DFT results

- trigonal Ga2AgPd2Sc [P-3m1]: MACE-MPA-0 (machine-learned potential) Hill-averaged shear modulus G_H 30.15 GPa, E_Hill 82.24 GPa, elastic stiffness constant C11 181.3 GPa, elastic stiffness constant C12 90.00 GPa, elastic stiffness constant C13 70.38 GPa, elastic stiffness constant C33 115.4 GPa
- tetragonal In2PdHf [P4/mmm], substitutional Ge impurity at the In site (GeIn), 1 in 16: mBEEF (remark: doubtful: it includes the strain energy of another functional's geometry) substitution energy 0.23 eV
- orthorhombic iron dinitride(010) surface [Pnnm], 4.6 Å film: TM workfunction 4.44 eV
- tetragonal Al3Co2(101) surface [I4/mmm], 8.6 Å film: HISS calculated electronic band gap 0.00 eV